DFT results

| Crystal | System | Functional | Remark | Quadrupole coupling C_Q of ¹⁷O [MHz] | Field-gradient asymmetry η |
|---|---|---|---|---|---|
| amorphous InGaZnO4 quenched at 3 K/ps | O atom (bonded to 1 In, 1 Ga and 1 Zn; 2.85 Å from the defect) at interstitial H (charge -1; as H on metal; nearest metals Zn at 1.8 Å, In at 2.0 Å, Zn at 2.1 Å, Ga at 3.1 Å and Ga at 3.4 Å) | r2SCAN | such values missed their lab check; a learned potential made the glass; usually not the lowest form at this charge; includes a lasting rearrangement of the glass | -4.00 | 0.70 |